First-principles data

Formula, Symmetry, Case, Theory, Work function [eV]
hexagonal Pb3NiLa5 (0001), "P6_3/mcm, #193", "top layer La3Pb3, then La2Ni", r²SCAN, 3.33
ScRhAu2, P4/mmm, "(001) surface, ending in ScRh over 2 Au", r²SCAN, 4.09
Mn2Au, I4/mmm, "(001) surface, ending in Mn over Au", r²SCAN, 3.15
orthorhombic NiPt2Ge (010), "Fmmm, #69", "top layer Pt2Ge2, then Ni", r²SCAN, 4.84
monoclinic PtNi2 (001), "C2/m, #12", "top layer a half layer of Ni, then Pt", r²SCAN, 4.81
tetragonal NiMg3Sc4 (101), "P4/mmm, #123", "top layer Sc, then Sc", r²SCAN, 3.30
monoclinic VTiSrO5 (001), "C2/c, #15", "top layer O, then Ti", r²SCAN, 6.27
tetragonal BiInPd2Ti2 (211), "I-42d, #122", "top layer Pd, then TiBi and Pd", r²SCAN, 4.08
tetragonal AlZn3Pt4 (001), "I4/mmm, #139", "top layer a half layer of Zn, then 2 Pt", r²SCAN, 4.20
tetragonal Sn3Rh4YSr2 (100), "P-4m2, #115", "top layer SrYRh2Sn, then SrRh2Sn2", r²SCAN, 3.34
cubic InCu4Tb (100), "F-43m, #216", "top layer Tb, then 2 Cu", r²SCAN, 2.92
Mg2Er Laves phase (0001), -, "top layer a half layer of Er, then 3 Mg", r²SCAN, 3.13
cubic Mn3GeC (100), "Pm-3m, #221", "top layer MnGe, then Mn2C", r²SCAN, 4.04
tetragonal WTa2 (110), "I4/mmm, #139", "top layer WTa2, then WTa2", r²SCAN, 4.82
monoclinic In4Ag2La3 (20-1), "C2/m, #12", "top layer La, then Ag", r²SCAN, 2.40
rhombohedral RhNi3Mg2 (10-11), "R-3m, #166", "top layer Mg, then Ni2Rh", r²SCAN, 3.18
orthorhombic FeLaSi2 (010), "Cmcm, #63", "top layer Si, then 2 Fe", r²SCAN, 4.99
hexagonal CuYSi (0001), "P6_3/mmc, #194", "top layer Y, then CuSi", r²SCAN, 3.45
Ti2Mo2Ru, I4/mmm, "(101) surface, ending in Ti over Mo", r²SCAN, 3.40
In5S7, C2/m, "(001) surface, ending in S over In and S", r²SCAN, 5.14
tetragonal Ga2Ir3Mg (100), "P4/mmm, #123", "top layer a half layer of MgGa2, then 3 Ir", r²SCAN, 4.09
Ti5Si, R32, "(10-11) surface, ending in Ti over Si", r²SCAN, 3.25
NiAs-type PtSn, P63/mmc, "(10-11) surface, ending in half a plane of Pt over Sn", r²SCAN, 4.69
orthorhombic NiTaB (010), "Cmcm, #63", "top layer Ni, then Ta", r²SCAN, 5.06